Computed values

tetragonal BaNbNiAs₂ (space group I-4m2) by HSE12s => density of states within about 0.4 eV of the Fermi level 0.515 states/eV per atom
monoclinic ordered Mg₀.₂₅Zn₀.₇₅S₀.₂₅Se₀.₇₅ (space group Cm) by DFT-LDA => calculated smallest direct gap 1.421 eV
La2Rh3Ge (space group R-3m), In substituting for Ge, 1 in 4 by r²SCAN+SOC => density of states within about 0.4 eV of the Fermi level 0.492 states/eV per atom
rhombohedral HfV₃C₄(11-20) slab (space group R-3m), 7.5-Å-thick slab by HSE (remark: doubtful: it includes the strain energy of another functional's geometry) => surface energy 3.06 J/m²